We ran LDA on Pb2TiS3Se3 (No. 156) and found that its volume per atom is 22.1 Å3/atom.